DFT results

NiInO3 (Pnma) was studied in r2SCAN+U, where its volume per atom equals 10 Å³/atom.
YSn2S3Cl (Cm, #8) was studied in r2SCAN+rVV10, where its volumetric mass density equals 4.07 g/cm^3 and its cohesive energy per atom equals 4.34 eV/atom.